| Formula | Space group | Case | Functional | Result |
|---|---|---|---|---|
| GeHf2O6 | C222 | N substituting for O (next to 2 Hf), 16.7% N | PBE0 | calculated gap between filled and empty levels 2.758 eV; net spin moment of the cell 1 μB; largest spin moment on one atom 0.560 μB |
| AsGa2P | F-43m | neutral P on the Ga site (next to 2 As and 2 P), supercell size: 32 atoms | PBE | calculated gap between filled and empty levels 0.000 eV |
| zinc tin nitride | R3m | C substitutional on N (next to 3 Sn and 1 Zn), site fraction 1/14 | mBJ | calculated gap between filled and empty levels 0.000 eV |
| AlBNP | P-6m2 | Sn substitutional on Al, x_Sn = 11.1% | PBE+D3 | calculated gap between filled and empty levels 0.000 eV |